DFT results

Q: What does r2SCAN meta-GGA give for Li2TaO3 (Ama2)?
A: The magnetic moment is 0.00 Bohr magnetons per atom.

Q: What does r2SCAN+U give for ZrMnO3 (P63cm, #185) (remark: the magnetic order is undecided)?
A: The magnetic moment is 0.33 Bohr magnetons per atom.